Computed values

[PBEsol] TiSi (space group Cmmm), neutral Si-on-Ti antisite, 32-atom cell: mean outward shift of the defect site's first shell of neighbours = -0.026 Å, largest shift of a host atom = 0.211 Å
[PBE] TiNbSi4 (space group Amm2), neutral Ti-on-Si antisite (site 3 of 4), 30-atom cell: mean outward shift of the defect site's first shell of neighbours = 0.051 Å, largest shift of a host atom = 0.134 Å
[LDA] Fe3CoPtNi (space group P3m1), neutral Co-on-Fe antisite (next to 3 Co, 6 Fe, 3 Ni and 2 Pt), 36-atom cell: mean outward shift of the defect site's first shell of neighbours = -0.002 Å, largest shift of a host atom = 0.015 Å
[PBE+D3(BJ)] phosphorus(III) iodide (space group R-3, No. 148), neutral missing I atom, 32-atom simulation cell: mean outward shift of the defect site's first shell of neighbours = -0.294 Å, largest shift of a host atom = 0.424 Å
[PBEsol] ordered ZnTe0.25Se0.75 (space group R3m, No. 160), neutral missing Zn atom (site 4 of 4), 32-atom simulation cell: mean outward shift of the defect site's first shell of neighbours = -0.159 Å, largest shift of a host atom = 0.304 Å
[r2SCAN] Heusler LuAu2In, neutral missing In atom, 32-atom simulation cell: mean outward shift of the defect site's first shell of neighbours = -0.154 Å, largest shift of a host atom = 0.154 Å
[PBEsol] ordered Cd0.4Zn0.6S (space group Cm, No. 8), neutral missing S atom (site 2 of 5), 30-atom simulation cell: mean outward shift of the defect site's first shell of neighbours = -0.067 Å, largest shift of a host atom = 0.788 Å
[PBEsol] GaAl2PAs2 (space group P3m1, No. 156), neutral missing Al atom (next to 1 As and 3 P), 24-atom simulation cell: mean outward shift of the defect site's first shell of neighbours = -0.172 Å, largest shift of a host atom = 0.374 Å
[PBE] Nb4CoP (space group P4/mcc, No. 124), neutral missing Co atom, 24-atom simulation cell: mean outward shift of the defect site's first shell of neighbours = -0.021 Å, largest shift of a host atom = 0.068 Å
[PBEsol] TaTi3Si4 (space group Pmmm, No. 47), neutral Si-on-Ta antisite defect, 32-atom simulation cell: mean outward shift of the defect site's first shell of neighbours = -0.011 Å, largest shift of a host atom = 0.192 Å
[PBEsol] InGaAl2N4 (space group P-42m, No. 111), neutral missing In atom, 32-atom simulation cell: mean outward shift of the defect site's first shell of neighbours = 0.039 Å, largest shift of a host atom = 0.046 Å
[r2SCAN] ordered GeS0.25Se1.75 (space group C2, No. 5), neutral S-on-Se antisite defect (site 3 of 4), 36-atom simulation cell: mean outward shift of the defect site's first shell of neighbours = -0.044 Å, largest shift of a host atom = 0.078 Å
[PBE] LiBGeO4 (space group I-4), neutral Li-on-Ge antisite, 35-atom cell: mean outward shift of the defect site's first shell of neighbours = 0.146 Å, largest shift of a host atom = 0.203 Å
[PBE] YNbO4 (space group P21), neutral Nb vacancy, 24-atom cell: mean outward shift of the defect site's first shell of neighbours = 0.302 Å, largest shift of a host atom = 0.884 Å
[PBE] GaAl3O6 (space group Cm), neutral Al vacancy (site 3 of 3), 30-atom cell: mean outward shift of the defect site's first shell of neighbours = 0.243 Å, largest shift of a host atom = 0.400 Å
[r2SCAN] rhodium monogermanide (space group Pnma, No. 62), neutral Rh-on-Ge antisite defect, 32-atom simulation cell: mean outward shift of the defect site's first shell of neighbours = 0.041 Å, largest shift of a host atom = 0.158 Å